compound	space group	theory	average electron effective mass [m_e]
CaBiSbB2O7	R3	DFT-HSE06	0.57